First-principles data

We ran r²SCAN on YAl2Si2 [P-3m1] (remark: metallic, and in good metals electrons carry most of the heat) and found that its electronic contribution to the thermal conductivity at 300 K (Wiedemann–Franz law) is 49 W m-1 K-1, its ratio of bulk modulus to shear modulus is 1.79, its longitudinal acoustic velocity is 6.63 km/s, its shear wave velocity is 3.75 km/s, its average speed of sound is 4.17 km/s, its θ_D is 457 K and its minimum phonon thermal conductivity is 1.1 W m-1 K-1. Experimentally, YAl2Si2 (P-3m1) has a Debye temperature of 390 K (CaAl2Si2 type, polycrystal, calorimetric, trace of Al impurity, relaxation calorimetry).

We ran r²SCAN on YSc3C2Te2 [#156] (remark: metallic, and in good metals electrons carry most of the heat) and found that its electronic contribution to the thermal conductivity at 300 K (Wiedemann–Franz law) is 12 W m-1 K-1, its ratio of bulk modulus to shear modulus is 1.59, its longitudinal acoustic velocity is 5.89 km/s, its shear wave velocity is 3.44 km/s, its average speed of sound is 3.82 km/s, its θ_D is 424 K and its minimum phonon thermal conductivity is 0.99 W m-1 K-1.

When V6C5 [P3112] is calculated with r²SCAN (remark: metallic, and in good metals electrons carry most of the heat), the carrier thermal conductivity LσT at 300 K calculated with PBEsol is 13 W m-1 K-1, the ratio of bulk modulus to shear modulus is 1.35, the longitudinal acoustic velocity is 9.36 km/s, the shear wave velocity is 5.71 km/s, the average speed of sound is 6.31 km/s, the θ_D is 881 K and the minimum phonon thermal conductivity is 2.5 W m-1 K-1.

When Ta5Ru3 [#65] is calculated with r²SCAN (remark: metallic, and in good metals electrons carry most of the heat), the carrier thermal conductivity LσT at 300 K calculated with PBEsol is 25 W m-1 K-1, the ratio of bulk modulus to shear modulus is 2.41, the longitudinal acoustic velocity is 5.06 km/s, the shear wave velocity is 2.61 km/s, the average speed of sound is 2.93 km/s, the θ_D is 345 K and the minimum phonon thermal conductivity is 0.90 W m-1 K-1.

When CaZn3Ga [#107] is calculated with r²SCAN (remark: metallic, and in good metals electrons carry most of the heat), the carrier thermal conductivity LσT at 300 K calculated with PBEsol is 60 W m-1 K-1, the ratio of bulk modulus to shear modulus is 2.18, the longitudinal acoustic velocity is 4.38 km/s, the shear wave velocity is 2.34 km/s, the average speed of sound is 2.61 km/s, the θ_D is 293 K and the minimum phonon thermal conductivity is 0.72 W m-1 K-1.

We ran r²SCAN on TaVMoIr [F-43m] (remark: metallic, and in good metals electrons carry most of the heat) and found that its electronic contribution to the thermal conductivity at 300 K (Wiedemann–Franz law) is 15 W m-1 K-1, its ratio of bulk modulus to shear modulus is 2.27, its longitudinal acoustic velocity is 5.34 km/s, its shear wave velocity is 2.81 km/s, its average speed of sound is 3.15 km/s, its θ_D is 378 K and its minimum phonon thermal conductivity is 0.99 W m-1 K-1.

When SrLa2Ag3 [#123] is calculated with r²SCAN (remark: metallic, and in good metals electrons carry most of the heat), the electronic contribution to the thermal conductivity at 300 K (Wiedemann–Franz law) is 19 W m-1 K-1, the ratio of bulk modulus to shear modulus is 2.41, the longitudinal acoustic velocity is 3.21 km/s, the shear wave velocity is 1.66 km/s, the average speed of sound is 1.86 km/s, the θ_D is 181 K and the minimum phonon thermal conductivity is 0.39 W m-1 K-1.

We ran r²SCAN on DyAu2Si2 [#139] (remark: metallic, and in good metals electrons carry most of the heat) and found that its electronic contribution to the thermal conductivity at 300 K (Wiedemann–Franz law) is 40 W m-1 K-1, its ratio of bulk modulus to shear modulus is 2.64, its longitudinal acoustic velocity is 4.18 km/s, its shear wave velocity is 2.09 km/s, its average speed of sound is 2.35 km/s, its θ_D is 266 K and its minimum phonon thermal conductivity is 0.67 W m-1 K-1.

We ran r2SCAN+rVV10 on PdRhSe4 [#10] (remark: metallic, and in good metals electrons carry most of the heat) and found that its electronic part of the thermal conductivity (WF law, r2SCAN, 300 K) is 30 W m-1 K-1, its ratio of bulk modulus to shear modulus is 2.47, its longitudinal acoustic velocity is 3.76 km/s, its shear wave velocity is 1.93 km/s, its average speed of sound is 2.16 km/s, its θ_D is 238 K and its minimum phonon thermal conductivity is 0.58 W m-1 K-1.

When Ta2C [P-31m] is calculated with r²SCAN (remark: metallic, and in good metals electrons carry most of the heat), the electronic contribution to the thermal conductivity at 300 K (Wiedemann–Franz law) is 24 W m-1 K-1, the ratio of bulk modulus to shear modulus is 1.89, the longitudinal acoustic velocity is 5.67 km/s, the shear wave velocity is 3.15 km/s, the average speed of sound is 3.51 km/s, the θ_D is 436 K and the minimum phonon thermal conductivity is 1.2 W m-1 K-1.

When Y3GeS2 [P-3m1] is calculated with r²SCAN (remark: metallic, and in good metals electrons carry most of the heat), the electronic contribution to the thermal conductivity at 300 K (Wiedemann–Franz law) is 20 W m-1 K-1, the ratio of bulk modulus to shear modulus is 1.51, the longitudinal acoustic velocity is 5.55 km/s, the shear wave velocity is 3.29 km/s, the average speed of sound is 3.65 km/s, the θ_D is 382 K and the minimum phonon thermal conductivity is 0.84 W m-1 K-1.

When γ-Nb4N3 [#139] is calculated with r²SCAN (remark: metallic, and in good metals electrons carry most of the heat), the electronic contribution to the thermal conductivity at 300 K (Wiedemann–Franz law) is 20 W m-1 K-1, the ratio of bulk modulus to shear modulus is 1.93, the longitudinal acoustic velocity is 7.85 km/s, the shear wave velocity is 4.34 km/s, the average speed of sound is 4.84 km/s, the θ_D is 631 K and the minimum phonon thermal conductivity is 1.8 W m-1 K-1.